Q: What does DFT (r2SCAN) give for the Al (1 1 0) surface (space group I4/mmm, No. 139) (d_slab = 22.0 Å) (remark: doubtful)?
A: The mean density of states in a window of roughly ±0.2 eV centred on EF is 0.443 states/eV per atom.

Task: estimate the DFT (LDA) result for a neutral Sr vacancy (site 2 of 2) in NaSr2InBr6 (space group R3, No. 146) (vs. pure elements, 30 atoms/cell) (remark: doubtful: a reported test of magnetic order or of stability may not show what is said of it).
Answer: defect formation energy 5.48 eV

Task: estimate the r2SCAN+D3(BJ) result for Ge substituting for Ga in GaAl2BAs4 (space group R3m) (1 in 4) (remark: doubtful: it includes the strain energy of another functional's geometry).
Answer: energy of substitution 1.58 eV

Q: What does hybrid DFT (HSE06) give for a Mn-for-Si substitution in Si2CN4 (space group Aea2, No. 41) (dopant: Mn, 12.5%)?
A: The theoretical largest Eg near the Fermi energy is 1.862 eV, the theoretical HOMO-LUMO gap is 1.862 eV and the net spin magnetic moment per cell is 3 μ_B.

Task: estimate the MACE-MPA-0 (machine-learned potential) result for a neutral Al vacancy (site 1 of 5) in Ag5Al7 (space group Pm, No. 6) (24-site supercell, μ_Al at the Al-rich limit).
Answer: defect formation energy 0.52 eV

Q: What does hybrid DFT (HSE06) give for the Hg3ZrSe2Br6 (0 0 1) surface (space group P21/c, No. 14) (d_slab = 13.5 Å)?
A: The surface energy γ is 0.18 J m⁻².

Q: What does DFT (r2SCAN) give for a Sb-for-Te substitution in Sr2TeI2 (space group P-3m1, No. 164) (1/7 substitution) (remark: doubtful: it includes the strain energy of another functional's geometry)?
A: The energy of substitution is 2.83 eV.

Task: estimate the DFT (r2SCAN) result for the Ti3Te4 (1 1 0) surface (space group C2/m, No. 12) (d_slab = 10.7 Å).
Answer: average nearest-neighbour interatomic distance 2.676 Å, vertical distance between the film's topmost and bottommost nuclei 10.36 Å and minimum distance between any two atoms 2.583 Å

Task: estimate the rev-vdW-DF2 result for Hf2SnS5Se (space group Cm, No. 8).
Answer: average volume per atom 23.1 A^3/atom

Task: estimate the vdW-DF3-opt2 result for Ta2Ti3Pt3 (space group Cmmm, No. 65) (remark: doubtful: it includes the strain energy of another functional's geometry).
Answer: formation enthalpy -0.62 eV atom⁻¹

Q: What does LAK give for a Zr-for-Y substitution in YIr2Si2 (space group Cmme, No. 67) (1/6 substitution)?
A: The mean density of states in a window of roughly ±0.4 eV centred on EF is 0.405 states/eV per atom.

Q: What does r2SCAN+SOC give for a Sc-for-Nb substitution (5-fold site) in Ba2Nb5O9 (space group P4/mmm, No. 123) (1/10 substitution)?
A: The mean density of states in a window of roughly ±0.4 eV centred on EF is 0.210 states/eV per atom.

Task: estimate the DFT-PBEsol result for the Fe7Co (11-20) surface (space group P-6m2, No. 187) (d_slab = 4.9 Å) (remark: doubtful).
Answer: work function φ 4.59 eV

Q: What does DFT (r2SCAN) give for a (10-10) film of Au5Ag (approximately 9 Å in thickness, {11-20}-oriented in the parent hexagonal frame, magnesium in place of the outermost gold)?
A: The theoretical E_gap is 0.00 eV.

Q: What does DFT-PBEsol give for a Cd-for-Al substitution (site 1 of 6) in RuCu3Al6 (space group P3m1, No. 156) (1/18 substitution)?
A: The energy of substitution is 0.79 eV.

Task: estimate the hybrid DFT (HSE06) result for the Rh4InSn6 (0 0 1) surface (space group I-42m, No. 121) (d_slab = 14.5 Å).
Answer: theoretical E_gap 0.00 eV

Task: estimate the WC result for a neutral Zr vacancy in vacancy-ordered double perovskite Rb2ZrCl6 (space group Fm-3m) (36-atom cell).
Answer: net spin magnetic moment per cell 4 μ_B and largest local spin magnetic moment μ_spin 0.604 μ_B

Task: estimate the TM result for VW2 (space group I4/mmm, No. 139).
Answer: mean density of states in a window of roughly ±0.2 eV centred on EF 0.466 states/eV per atom and ⟨vF⟩ 6.560 10⁵ m/s

Task: estimate the hybrid DFT (HSE06) result for P substituting for Sb (site 2 of 4) in Sb4Te3 (space group R-3m) (1 in 32).
Answer: theoretical HOMO-LUMO gap 0.032 eV

Q: What does HSE06@PBE give for SnGeSi4N8 (space group Pm, No. 6)?
A: The theoretical largest Eg near the Fermi energy is 4.282 eV and the theoretical HOMO-LUMO gap is 4.282 eV.

Task: estimate the r2SCAN+SOC result for a neutral Sn vacancy (4-fold site) in Sr2AuZn4Sn3 (space group P-4m2) (30-atom cell).
Answer: mean density of states in a window of roughly ±0.4 eV centred on EF 0.357 states/eV per atom

Q: What does PBEsol+DMFT give for MnFeRhSi (space group F-43m, No. 216)?
A: The max. long-lived d moment (PM state) is 3.376 μ_B and the largest instantaneous d-electron local moment is 3.571 μ_B.

Q: What does rVV10 give for a sheet of CrS2 (space group R3m, No. 160) (thickness of 2 layers)?
A: The me* is 0.92 m_0.

Q: What does HISS give for a neutral Li antisite on the Fe site (site 3 of 3) in Li4NbFe3O12 (space group P2, No. 3) (40-atom supercell) (remark: not the ground state)?
A: The theoretical HOMO-LUMO gap is 1.627 eV, the net spin magnetic moment per cell is 15 μ_B and the largest local spin magnetic moment μ_spin is 2.856 μ_B.

Q: What does r2SCAN+SOC give for a Hg-for-In substitution in Au2CuIn (space group I-4m2, No. 119) (1/9 substitution) (remark: doubtful: it includes the strain energy of another functional's geometry)?
A: The energy of substitution is 0.64 eV.

Task: estimate the DFT-PBEsol result for a sheet of WMo2S5Te (space group Cm) (3 layers) (remark: doubtful).
Answer: conduction band minimum below the vacuum level 3.71 eV

Q: What does DFT-PBEsol give for the (10-10) surface of NbCrP (space group P-62m) (11.0 Å film)?
A: The mean density of states in a window of roughly ±0.2 eV centred on EF is 0.736 states/eV per atom, the spin polarisation near the Fermi level is -16.42 % and the largest local spin magnetic moment μ_spin is 0.870 μ_B.

Task: estimate the SevenNet-l3i5 (machine-learned potential) result for Co4Pd (space group R-3m, No. 166).
Answer: average volume per atom 12.0 A^3/atom

Q: What does DFT (r2SCAN) give for the In2AlPSb2 (1 0 0) surface (space group I-4m2, No. 119) (d_slab = 6.6 Å)?
A: The surface energy γ is 0.60 J m⁻².

Q: What does hybrid DFT (HSE06) give for the (001) surface of ScAu3 (space group Pmmn) (10.0 Å film) (remark: doubtful: it includes the strain energy of another functional's geometry)?
A: The surface energy γ is 1.06 J m⁻².

Q: What does r2SCAN+rVV10 give for a C-for-Si substitution in β-Mg2SiO4 (1/8 substitution)?
A: The energy of substitution is 6.56 eV.

Q: What does hybrid DFT (HSE06) give for the (11-20) surface of SrIrGaO6 (space group P312) (5.1 Å film)?
A: The theoretical E_gap is 2.02 eV.